| Compound | Symmetry | Case | Method | Result |
|---|---|---|---|---|
| Au4Zn (10-11) surface | R-3m, #166 | 7.5 Å film | HISS | density of states within about 0.2 eV of the Fermi level 0.278 states/eV per atom |
| AuIn3 (100) surface | Pmmn, #59 | 10.4 Å film | TM | density of states within about 0.2 eV of the Fermi level 0.460 states/eV per atom |
| Sc3FeIn3Ge2 (10-10) surface | P-62m, #189 | 6.1 Å film | HSE06 hybrid DFT | density of states within about 0.2 eV of the Fermi level 0.239 states/eV per atom; spin polarisation near the Fermi level -13.89 %; largest spin moment on one atom 2.796 μB |
| VPd3 | - | (111) film, about 11 Å thick | DFT (PBEsol) | density of states within about 0.2 eV of the Fermi level 1.070 states/eV per atom; spin polarisation near the Fermi level 64.28 %; largest spin moment on one atom 1.567 μB |
| SrMg2PtIn | I4mm | (100) surface, 13.1 Å film | r2SCAN+SOC | density of states within about 0.2 eV of the Fermi level 0.510 states/eV per atom |
| Hf2Ga2Al (100) surface | Fdd2, #43 | 4.7 Å film | HSE06 hybrid DFT | density of states within about 0.2 eV of the Fermi level 0.440 states/eV per atom |
| WCoNi2Si5 | P3m1 | - | vdW-DF-cx | density of states within about 0.2 eV of the Fermi level 0.278 states/eV per atom |
| HfGeTe (100) surface | P4/nmm, #129 | 5.8 Å film | r2SCAN meta-GGA | density of states within about 0.2 eV of the Fermi level 0.638 states/eV per atom |
| YAgAl | P-6m2, #187 | - | r2SCAN meta-GGA | density of states within about 0.2 eV of the Fermi level 0.432 states/eV per atom |
| PtAg | - | (10-11) surface slab, about 9 Å thick ({20-21} on the underlying hexagonal axes), with Au for the outermost Ag | HSE06 hybrid DFT | density of states within about 0.2 eV of the Fermi level 0.537 states/eV per atom |
| Au2Ga5 (001) surface | C2/c, #15 | 12.3 Å film | BEEF-vdW | density of states within about 0.2 eV of the Fermi level 0.336 states/eV per atom |
| Ni3ZnAl2 (110) surface | P4/mmm, #123 | 4.1 Å film | DFT (PBEsol) | density of states within about 0.2 eV of the Fermi level 0.659 states/eV per atom |